Computed values

- SiH3CH3 adsorbed on Si-terminated tetragonal WSi2(112) precovered with 4.8 CH3 per nm², 1.24 nm² cell: RPBE//rev-vdW-DF2 (remark: the same calculation in rev-vdW-DF2 missed its lab check on clean surfaces) adsorption energy E_ads (negative = bound) 0.17 eV, weakening of adsorption relative to the clean surface (positive if weaker) 0.02 eV